pristine (0001) face of the α polymorph of Al<sub>2</sub>O<sub>3</sub>, ordered monolayer of the phosphonic acid C10H6F17O3P (R-PO(OH)2 → RPO3H* + H*, R = 1H,1H,2H,2H-perfluorodecyl, H* on a surface anion), 2.04 molecules per nm², 2 per cell by BEEF-vdW on rev-vdW-DF2 geometries (remark: not checked against measurements; protons moved, so the layer isn't quite the equation's product; includes a rearrangement of the surface) → reaction energy per molecule relative to the uncoated surface and gas-phase molecules (negative = favorable) -4.66 eV
β-Si3N4(0001) with 6.0 OH and 6.0 NH per nm², ordered monolayer of the silanetriol C8H20O3Si (O-H* + R-Si(OH)3 → O-Si(OH)2R* + H2O, R = octyl), 4 molecules per nm², 2 per cell by rev-vdW-DF2 (remark: not checked against measurements; the silanes aren't cross-linked) → reaction energy per molecule relative to the uncoated surface and gas-phase molecules (negative = favorable) -0.96 eV, area-normalized reaction energy with respect to the uncoated substrate and the vapor (negative values favorable) -3.8 eV/nm²
bare Ru(0001), ordered monolayer of the phosphonic acid C4H11O3P (R-PO(OH)2 → RPO3* + H2, R = butyl), 3.17 molecules per nm², 1 per cell by BEEF-vdW on rev-vdW-DF2 geometries (remark: not checked against measurements) → reaction energy per molecule relative to the uncoated surface and gas-phase molecules (negative = favorable) -1.63 eV, work function of the surface without the monolayer 5.23 eV
adsorbate-free Cu<sub>2</sub>O(111), ordered monolayer of the thiol C11H24OS (R-SH → RS* + H*, R = 11-hydroxyundecyl, H* on a surface anion), 3.23 molecules per nm², 1 per cell by r²SCAN+rVV10 on rev-vdW-DF2 geometries (remark: not checked against measurements; a non-stoichiometric surface may be more stable; includes a rearrangement of the surface) → reaction energy per molecule relative to the uncoated surface and gas-phase molecules (negative = favorable) -2.76 eV
adsorbate-free Ag(111) surface, ordered monolayer of the thiol C8H18S (R-SH → RS* + ½ H2, R = octyl), 5.56 molecules per nm², 2 per cell by BEEF-vdW on rev-vdW-DF2 geometries (remark: not checked against measurements; without the metal adatoms that real thiolates bind) → reaction energy per molecule relative to the uncoated surface and gas-phase molecules (negative = favorable) -0.76 eV
adsorbate-free TiN(100), ordered monolayer of the phosphonic acid C6H7O3P (R-PO(OH)2 → RPO3* + H2, R = phenyl), 3.2 molecules per nm², 2 per cell by optB88-vdW on rev-vdW-DF2 geometries (remark: not checked against measurements) → reaction energy per molecule relative to the uncoated surface and gas-phase molecules (negative = favorable) -3.71 eV
(2×1)-reconstructed Si(100) surface with each dimer atom capped by a single H, ordered monolayer of the alkene C12H7F17 (Si-H* + R-CH=CH2 → Si-CH2CH2R*, R = 1H,1H,2H,2H-perfluorodecyl), 2.26 molecules per nm², 2 per cell by BEEF-vdW on rev-vdW-DF2 geometries (remark: not checked against measurements) → reaction energy per molecule relative to the uncoated surface and gas-phase molecules (negative = favorable) -2.08 eV
adsorbate-free Cu(100) surface, ordered monolayer of the thiol C18H38S (R-SH → RS* + ½ H2, R = octadecyl), 3.94 molecules per nm², 1 per cell by r²SCAN+rVV10 on rev-vdW-DF2 geometries (remark: not checked against measurements; without the metal adatoms that real thiolates bind) → reaction energy per molecule relative to the uncoated surface and gas-phase molecules (negative = favorable) -3.24 eV
(2×1)-reconstructed Ge(100) surface with each dimer atom capped by a single H, ordered monolayer of the alkyne C20H38 (Ge-H* + R-C≡CH → Ge-CH=CHR*, R = octadecyl), 3.13 molecules per nm², 1 per cell by optB88-vdW on rev-vdW-DF2 geometries (remark: not checked against measurements) → reaction energy per molecule relative to the uncoated surface and gas-phase molecules (negative = favorable) -4.02 eV
adsorbate-free Mo(110) surface, ordered monolayer of the thiol C8H18S (R-SH → RS* + ½ H2, R = octyl), 4.77 molecules per nm², 1 per cell by BEEF-vdW on rev-vdW-DF2 geometries (remark: not checked against measurements) → reaction energy per molecule relative to the uncoated surface and gas-phase molecules (negative = favorable) -2.62 eV, work function of the surface without the monolayer 4.79 eV
bare (101) surface of anatase TiO<sub>2</sub>, ordered monolayer of the thiol C10H5F17S (R-SH → RS* + H*, R = 1H,1H,2H,2H-perfluorodecyl, H* on a surface anion), 3.45 molecules per nm², 2 per cell by r²SCAN+rVV10 on rev-vdW-DF2 geometries (remark: not checked against measurements; protons moved, so the layer isn't quite the equation's product) → reaction energy per molecule relative to the uncoated surface and gas-phase molecules (negative = favorable) -1.67 eV
adsorbate-free Au(111) surface, ordered monolayer of the phosphonic acid C8H19O3P (R-PO(OH)2 → RPO3* + H2, R = octyl), 4.58 molecules per nm², 1 per cell by rev-vdW-DF2 (remark: not checked against measurements; without the herringbone reconstruction) → reaction energy per molecule relative to the uncoated surface and gas-phase molecules (negative = favorable) 0.69 eV, area-normalized reaction energy with respect to the uncoated substrate and the vapor (negative values favorable) 3.1 eV/nm², work function of the surface without the monolayer 5.44 eV
adsorbate-free W(110) surface, ordered monolayer of the amine C18H39N (R-NH2 → RNH2*, R = octadecyl), 4.04 molecules per nm², 2 per cell by optB88-vdW on rev-vdW-DF2 geometries (remark: not checked against measurements) → reaction energy per molecule relative to the uncoated surface and gas-phase molecules (negative = favorable) -3.22 eV
bare (001)-oriented monoclinic WO<sub>3</sub> surface, ordered monolayer of the amine C8H19N (R-NH2 → RNH2*, R = octyl), 1.84 molecules per nm², 1 per cell by BEEF-vdW on rev-vdW-DF2 geometries (remark: not checked against measurements) → reaction energy per molecule relative to the uncoated surface and gas-phase molecules (negative = favorable) -1.57 eV
bare monoclinic ZrO2(-111), ordered monolayer of the sulfonic acid C8H18O3S (R-SO3H → RSO3* + H*, R = octyl, H* on a surface anion), 2.25 molecules per nm², 1 per cell by optB88-vdW on rev-vdW-DF2 geometries (remark: not checked against measurements) → reaction energy per molecule relative to the uncoated surface and gas-phase molecules (negative = favorable) -3.92 eV
silanol-terminated alpha-quartz SiO<sub>2</sub>(0001) (9.7 OH nm⁻², all geminal), ordered monolayer of the silanetriol C6H7F9O3Si (O-H* + R-Si(OH)3 → O-Si(OH)2R* + H2O, R = 1H,1H,2H,2H-perfluorohexyl), 2.44 molecules per nm², 1 per cell by optB88-vdW on rev-vdW-DF2 geometries (remark: not checked against measurements; the silanes aren't cross-linked) → reaction energy per molecule relative to the uncoated surface and gas-phase molecules (negative = favorable) -1.24 eV
bare Ni(111), ordered monolayer of the thiol C2H6S (R-SH → RS* + ½ H2, R = ethyl), 3.85 molecules per nm², 1 per cell by BEEF-vdW on rev-vdW-DF2 geometries (remark: not checked against measurements) → reaction energy per molecule relative to the uncoated surface and gas-phase molecules (negative = favorable) -1.25 eV, work function of the surface without the monolayer 5.28 eV
adsorbate-free Co(0001) surface, ordered monolayer of the amine C18H39N (R-NH2 → RNH2*, R = octadecyl), 5.44 molecules per nm², 2 per cell by optB88-vdW on rev-vdW-DF2 geometries (remark: not checked against measurements) → reaction energy per molecule relative to the uncoated surface and gas-phase molecules (negative = favorable) -2.80 eV
bare wurtzite ZnO(10-10), ordered monolayer of the thiol C4H10S (R-SH → RS* + H*, R = butyl, H* on a surface anion), 2.98 molecules per nm², 1 per cell by r²SCAN+rVV10 on rev-vdW-DF2 geometries (remark: not checked against measurements) → reaction energy per molecule relative to the uncoated surface and gas-phase molecules (negative = favorable) -2.36 eV
4H-SiC(0001), with one OH on each top Si atom, ordered monolayer of the aminosilane C22H49NSi (O-H* + R-SiMe2(NMe2) → O-SiMe2R* + HNMe2, R = octadecyl), 2.44 molecules per nm², 1 per cell by optB88-vdW on rev-vdW-DF2 geometries (remark: not checked against measurements; on the hexagonally stacked one of this polytype's two terraces) → reaction energy per molecule relative to the uncoated surface and gas-phase molecules (negative = favorable) -2.11 eV
bare (001)-oriented monoclinic HfO<sub>2</sub> surface, ordered monolayer of the thiol C12H10S (R-SH → RS* + H*, R = biphenyl-4-yl, H* on a surface anion), 3.79 molecules per nm², 2 per cell by BEEF-vdW on rev-vdW-DF2 geometries (remark: not checked against measurements) → reaction energy per molecule relative to the uncoated surface and gas-phase molecules (negative = favorable) -1.24 eV
bare Ta(110), ordered monolayer of the carboxylic acid C5H10O2 (R-COOH → RCOO* + ½ H2, R = butyl), 4.35 molecules per nm², 1 per cell by rev-vdW-DF2 (remark: not checked against measurements; a carboxylate has bent over, and binds through its carbon too) → reaction energy per molecule relative to the uncoated surface and gas-phase molecules (negative = favorable) -3.57 eV, area-normalized reaction energy with respect to the uncoated substrate and the vapor (negative values favorable) -15.5 eV/nm²